DFT-LDA run on molybdenum disulfide (MoS2), nanosheet, +2.4% biaxial strain in its plane finished: EA = 4.57 eV
DFT-LDA run on AgGaSSe [Amm2] finished: cell volume per atom = 19.7 A^3/atom